First-principles data

- tetragonal strontium titanium oxide [No. 140], F-on-O substitution paired with a missing Ti atom, charge -3, on the O site with 2 Ti at 1.96 Å and 4 Sr at 2.67 to 2.85 Å, atom: F with 1 Ti at 2.03 Å and 4 Sr at 2.54 to 2.79 Å, part of the defect: HSE06 ΔSCF on r2SCAN geometries (remark: such values missed their lab check, which had only other elements) F 1s binding energy minus that of fluorine substituting for oxygen in charge state +1 -0.95 eV
- clean bixbyite In$_2$O$_3$(111) surface, F atom (bonded to 2 In of the surface) of reacted HF (split into F (on In) and H (on O)), 0.56 nm⁻² coverage: PBEsol ΔSCF on r2SCAN+rVV10 geometries (remark: not checked against measurements; other products may be lower) F 1s core-level shift (CLS) from the line of F bound to H in gas-phase HF -5.62 eV
- Ge(100)-(2×1) with every dimer capped by one OH and one H, the OH groups aligned on one side of the row, F atom (bonded to Ge of the surface; F-surface Ge 1.80 Å) of reacted ClF3 (split into ClF (with no bond to the surface) and 2 × F (on Ge)), 0.78 nm⁻² coverage: r2SCAN ΔSCF on r2SCAN+rVV10 geometries (remark: not checked against measurements; other products may be lower) F 1s binding energy shift with respect to the mean F bonded to Cl in the free ClF$_3$ molecule (3 atoms) -3.81 eV, ΔE$_{IS}$(F 1s) relative to F bonded to Cl in gaseous ClF$_3$, averaged over 3 such F atoms -1.55 eV, ΔE$_{FS}$(F 1s) relative to the mean over 3 F atoms bonded to Cl in gaseous ClF$_3$ -2.26 eV
- surface-hydroxylated (0001) α-Al$_2$O$_3$ (areal density of bridging OH = 15.3 nm⁻²), F atom (in F4P; bonded to P; F-P 1.55 Å; one of 2 alike) of reacted PF5 (split into F4HOP (with OH from the slab, with no bond to the surface) and F (on Al)), 0.73 nm⁻² coverage: r2SCAN ΔSCF on r2SCAN+rVV10 geometries (remark: not checked against measurements; other products may be lower) F 1s binding energy shift with respect to the mean F bonded to P in the free PF$_5$ molecule (5 atoms) -2.14 eV, ΔE$_{IS}$(F 1s) relative to F bonded to P in gaseous PF$_5$, averaged over 5 such F atoms -1.25 eV, ΔE$_{FS}$(F 1s) relative to the mean over 5 F atoms bonded to P in gaseous PF$_5$ -0.89 eV
- pristine hexagonal La$_2$O$_3$(0001), F atom (in ClF; bonded to Cl) of reacted ClF3 (split into ClF (on La) and 2 × F (on La)), 0.83 nm⁻² coverage: r2SCAN ΔSCF on r2SCAN+rVV10 geometries (remark: not checked against measurements; other products may be lower; a little less sure, as it converged slowly) F 1s binding energy shift with respect to the mean F bonded to Cl in the free ClF$_3$ molecule (3 atoms) -3.55 eV, ΔE$_{FS}$(F 1s) relative to the mean over 3 F atoms bonded to Cl in gaseous ClF$_3$ -2.56 eV
- surface-fluorinated monoclinic HfO$_2$(001) bearing 7.6 bridging fluorine atoms per square nanometer, F atom (bonded to C; one of 3 alike) of intact adsorbed CF4, 0.95 nm⁻² coverage: r2SCAN ΔSCF on r2SCAN+rVV10 geometries (remark: not checked against measurements; one of several forms of this termination; the surface is metastable, as it has a lower form) F 1s core-level shift (CLS) from the line of F bound to C in gas-phase CF$_4$ -0.26 eV, initial-state contribution to the F 1s core-level shift relative to F bonded to C in gas-phase CF$_4$ 0.80 eV, final-state component ΔE$_{final}$ of the F 1s shift from F bonded to C in CF$_4$ gas -1.06 eV
- clean monoclinic ZrO$_2$($\bar{1}$11) slab, F atom (bonded to H, and to Zr of the surface; donating an H bond to O) of intact adsorbed HF, 0.75 nm⁻² coverage: HSE06 ΔSCF on r2SCAN+rVV10 geometries (remark: not checked against measurements; at best metastable, as a reacted form is lower) F 1s core-level shift (CLS) from the line of F bound to H in gas-phase HF -3.34 eV
- clean (111) surface of copper, F atom (bonded to C; F-C 1.36 Å; one of 4 alike) of intact adsorbed hexafluorobutadiene, 1.14 nm⁻² coverage: RPBE ΔSCF on r2SCAN+rVV10 geometries (remark: not checked against measurements) ΔE$_B$(F 1s) + Φ(adsorbate-free surface), relative to gaseous C$_4$F$_6$ F bonded to C at 1.31 Å -4.13 eV
- hydrogen-passivated Si(110) surface with one H per outermost Si atom, F atom (bonded to Si of the surface; one of 3 alike) of reacted ClF3 (split into Cl (on Si) and 3 × F (on Si)), 0.80 nm⁻² coverage: PBEsol ΔSCF on r2SCAN+rVV10 geometries (remark: not checked against measurements; other products may be lower) F 1s binding energy shift with respect to the mean F bonded to Cl in the free ClF$_3$ molecule (3 atoms) -2.01 eV
- β-Si3N4(0001) with 6.0 OH and 6.0 NH per nm², F atom (bonded to W; one of 5 alike) of intact adsorbed WF6, coverage 0.67 per nm²: r2SCAN ΔSCF on r2SCAN+rVV10 geometries (remark: not checked against measurements; the surface is metastable, as it has a lower form; a bond of the surface opens; less sure, as electrons probably drifted into a level that the hole pulls down) F 1s core-level shift (CLS) from the line of F bound to W in gas-phase WF$_6$ -2.62 eV, final-state component ΔE$_{final}$ of the F 1s shift from F bonded to W in WF$_6$ gas -1.21 eV
- bare Cu2O(111), F atom (bonded to C; one of 6 alike) of intact adsorbed hexafluoroacetylacetone (enol), coverage 0.81 per nm²: HSE06 ΔSCF on r2SCAN+rVV10 geometries (remark: not checked against measurements; another termination may be more stable; the surface is metastable, as it has a lower form; includes a rearrangement of the slab; at best metastable, as a reacted form is lower; less sure, as electrons probably drifted into a level that the hole pulls down) core-level F 1s binding-energy shift relative to F bonded to C in gaseous Hhfac, a mean over 6 such atoms -2.00 eV
- wurtzite gallium(III) nitride [No. 186], Zn-on-Ga substitution paired with an interstitial F atom, charge 0, atom: F with 1 N at 1.53 Å and 1 Zn at 1.94 Å, part of the defect: PBEsol ΔSCF on r2SCAN geometries (remark: such values missed their lab check, which had only other elements) F 1s binding energy minus that of fluorine substituting for nitrogen in charge state +2 -0.83 eV
- 4H-carborundum, F-on-C substitution paired with a Ge-on-Si substitution, 4H polytype, charge -1, on the C site with 4 Si at 1.88 to 1.90 Å and the Si site with 4 C at 1.88 to 1.89 Å, atom: F with 1 Si at 1.64 Å, part of the defect: r2SCAN ΔSCF (remark: such values missed their lab check, which had only other elements) F 1s binding energy minus that of fluorine substituting for carbon in charge state +1 -1.85 eV, F 1s BE shift due to initial-state effects, relative to the F-on-C defect at q = +1 -1.90 eV, final-state relaxation contribution to the F 1s BE shift (reference: F on the C sublattice at charge +1) 0.05 eV
- fluorinated wurtzite ZnO(10$\bar{1}$0) slab, 11.9 F per nm², F atom (in F5Mo; bonded to Mo, and to Zn of the surface; F-Mo 1.98 Å, F-surface Zn 2.13 Å) of reacted MoF6 (split into F5MoO (with O from the slab, on Zn) and F (on Zn)), 0.75 nm⁻² coverage: PBEsol ΔSCF on r2SCAN+rVV10 geometries (remark: not checked against measurements; the surface is metastable, as it has a lower form; other products may be lower) F 1s core-level shift (CLS) from the line of F bound to Mo in gas-phase MoF$_6$ -1.40 eV
- bare, unpassivated (001) surface of the C54 polymorph of TiSi$_2$, F atom (bonded to C) of intact adsorbed CF, 0.64 nm⁻² coverage: RPBE ΔSCF on r2SCAN+rVV10 geometries (remark: not checked against measurements; the thin slab distorts; the surface is metastable, as it has a lower form; at best metastable, as a reacted form is lower) F 1s binding energy shift relative to F bonded to H in gas-phase HF (work function of the adsorbate-free surface added) -5.20 eV